Calculated properties

compound	space group	system	theory	remark	electronic DOS in a window of about ±0.4 eV centered on the Fermi energy [states/eV per atom]
2H-NbSe₂	-	Se-site I, on 1 of 16 sublattice sites	rev-vdW-DF2	doubtful: the cells may differ in a second way, such as a distortion that only some of them made, so their differences needn't come from the stated change	0.634
Ta₅GaSi₂	Fmmm	Ga-site Cd, on 1 of 4 sublattice sites	N12	-	0.325